{"formula": "Li3TaO4 (lithium orthotantalate)", "sg": "P2/c, #13", "case": "neutral V_Li (site 1 of 6), cell size N_atoms = 48", "xc": "TASK", "total spin magnetic moment of the cell [Bohr magnetons]": 1, "maximum site-projected spin moment [Bohr magnetons]": 0.544}
{"formula": "KCsO", "sg": "C2/m, #12", "case": "(001)-oriented surface, 6.8 Å thin film", "xc": "HISS+SOC", "VBM depth below vacuum [eV]": 2.87}